Simulation summary

dissociation of adsorbed H2O2 into 2 adsorbed OH on Ir(111) at an O precoverage of 9.7 nm⁻² (surface cell area 1.03 nm²) was studied in RPBE//rev-vdW-DF2 (remark: the layer rearranges into a higher form than its reference, and a lower one may exist; a structure isn't fully relaxed; the search may have missed a lower arrangement of the layer), where its reverse reaction barrier with respect to separately adsorbed products equals 1.80 eV.

Within rev-vdW-DF2, Si3H8(ads) → SiH3SiH2SiH2(ads) + H(ads) on Si-terminated PtSi(011), axes b < a < c, at an Si precoverage of 15.8 nm⁻² (surface cell area 1.58 nm²) (remark: this method missed its lab check on clean surfaces' barriers; the surface itself rearranges; the layer rearranges into a lower form than its reference; an adsorbed state may be short-lived; the search may have missed a lower arrangement of the layer) is found to have a reverse reaction barrier with respect to separately adsorbed products of 2.07 eV.

the reaction Si2H6* → 2 SiH3* on Si-terminated tetragonal MoSi2(112) precovered with 2.4 (CH3)3CN per nm² (surface cell area 1.65 nm²) was studied in RPBE//rev-vdW-DF2, where its reverse reaction barrier with respect to separately adsorbed products equals 2.00 eV and its transition-state level on the energy profile, with the gas-phase reactant as zero equals 2.44 eV.

Within rev-vdW-DF2, the formation of CH* and N* from HCN* on the Al/Co-terminated CoAl(110) slab with Al preadsorbed at an areal density of 14.3 nm⁻² (surface cell area 0.91 nm²) (remark: this method missed its lab check on clean surfaces' barriers; the surface itself rearranges) is found to have a reverse reaction barrier with respect to separately adsorbed products of 2.52 eV.

Within r2SCAN+rVV10//rev-vdW-DF2, the reaction AlH(CH3)2* → AlH(CH3)* + CH3* on Al-terminated Al3Ti(110) precovered with 3.6 CH3CH(CH3)O per nm² (1.4 nm² cell) (remark: the same calculation in rev-vdW-DF2 missed its lab check on clean surfaces' barriers; the layer rearranges into a higher form than its reference, and a lower one may exist; only an estimate, as no saddle converged) is found to have a reverse reaction barrier with respect to separately adsorbed products of 0.69 eV and a transition-state level on the energy profile, with the gas-phase reactant as zero of -1.17 eV.

Within r2SCAN+rVV10//rev-vdW-DF2, Si3H8* → SiH3SiHSiH3* + H* on CoSi(100) (Co/Si-terminated) with 2.6 nm⁻² of preadsorbed acetylacetonate (1.56 nm² cell, acac: acetylacetonate) (remark: the same calculation in rev-vdW-DF2 missed its lab check on clean surfaces' barriers; the slab's lower magnetic state isn't used) is found to have a reverse reaction barrier with respect to separately adsorbed products of 0.34 eV and a transition-state level on the energy profile, with the gas-phase reactant as zero of -1.67 eV.

Within RPBE//rev-vdW-DF2, the splitting of surface-bound HCOOH into surface-bound CHOH and O on the ruthenium (0001) surface already carrying 1.3 cyclopentadienyl ligands per square nanometer (surface cell area 1.59 nm²) (remark: an adsorbed state may be short-lived) is found to have a reverse reaction barrier with respect to separately adsorbed products of 1.11 eV.

Within r2SCAN+rVV10//rev-vdW-DF2, the reaction SiH2I2* → SiHI2* + H* on Si-terminated IrSi(011) (axes b < a < c) precovered with 4.4 PF3 per nm² (surface cell area 1.57 nm²) (remark: the same calculation in rev-vdW-DF2 missed its lab check on clean surfaces' barriers; an adsorbed state may be short-lived; the barrier may be too low, as DFT didn't follow the whole path) is found to have a reverse reaction barrier with respect to separately adsorbed products of 1.59 eV.

SiH3CH3* → SiH2CH3* + H* on Si-terminated C54-TiSi2(111) with 17.6 Ti/nm² preadsorbed (surface cell area 1.36 nm²) was studied in rev-vdW-DF2 (remark: this method missed its lab check on clean surfaces' barriers; the program warned about an electronic state; an adsorbed state may be short-lived), where its reverse reaction barrier with respect to separately adsorbed products equals 0.81 eV.

Within rev-vdW-DF2, the dissociation of adsorbed SiCl3OH into adsorbed SiCl2OH and Cl on the O-covered, Si-terminated Mo3Si(110) surface (11.8 O nm⁻²) (surface cell area 1.35 nm²) (remark: this method missed its lab check on clean surfaces' barriers; the surface itself rearranges; the layer rearranges into a lower form than its reference; the layer has a lower arrangement that the search missed) is found to have a reverse reaction barrier with respect to separately adsorbed products of 1.15 eV.

Within RPBE//rev-vdW-DF2, SiHCl3* → SiHCl2* + Cl* over Si-terminated CoSi2(111) in the presence of 1.8 PF3 per nm² (surface cell area 1.12 nm²) is found to have a reverse reaction barrier with respect to separately adsorbed products of 1.77 eV, a transition-state level on the energy profile, with the gas-phase reactant as zero of 1.73 eV and a transition-state energy relative to that on the clean surface, both referenced to the gas phase of 0.19 eV.

Within RPBE//rev-vdW-DF2, SiH2Cl2* dissociating into SiHCl2* and H* on Ru/Si-terminated RuSi (CsCl type) (110) precovered with 6.2 CO per square nanometre (surface cell area 0.97 nm²) is found to have a reverse reaction barrier with respect to separately adsorbed products of 0.94 eV, a transition-state level on the energy profile, with the gas-phase reactant as zero of 0.98 eV and a transition-state energy relative to that on the clean surface, both referenced to the gas phase of 1.44 eV.

Within RPBE//rev-vdW-DF2, the elementary step Si3H8* → SiH3SiH2* + SiH3* on the Si-terminated tetragonal WSi2(112) slab bearing 14.5 additional Si adatoms per nm² (surface cell area 1.24 nm²) (remark: an adsorbed state may be short-lived; the surface itself rearranges; the layer rearranges into a lower form than its reference; the search may have missed a lower arrangement of the layer) is found to have a reverse reaction barrier with respect to separately adsorbed products of 2.59 eV.

Within rev-vdW-DF2, Mo(C6H6)_ad → Mo_ad + C6H6_ad on O/Mo(321) (16.2 preadsorbed O atoms/nm²) (surface cell area 1.11 nm²) (remark: this method missed its lab check on clean surfaces' barriers; the surface itself rearranges; the layer rearranges into a higher form than its reference, and a lower one may exist; a lower path may have been missed; only an estimate, as no saddle converged; the top lies below the separated reactants or products) is found to have a reverse reaction barrier with respect to separately adsorbed products of -0.12 eV.

the reaction Si2H6* → SiH3SiH2* + H* on Ni-terminated δ-Ni2Si(100) (axes b < a < c) precovered with 2.9 CH2CHCH2 per nm² (surface cell area 1.05 nm²) was studied in optB88-vdW//rev-vdW-DF2 (remark: the same calculation in rev-vdW-DF2 missed its lab check on clean surfaces' barriers; the layer rearranges into a higher form than its reference, and a lower one may exist; an adsorbate has partly split), where its reverse reaction barrier with respect to separately adsorbed products equals 0.26 eV.

the Rh(111) surface step HCOOH(a) → CHOH(a) + O(a) (1.9 MeCp/nm² preadsorbed) (surface cell area 1.57 nm²) was studied in RPBE//rev-vdW-DF2, where its reverse reaction barrier with respect to separately adsorbed products equals 0.77 eV and its transition-state level on the energy profile, with the gas-phase reactant as zero equals 1.28 eV.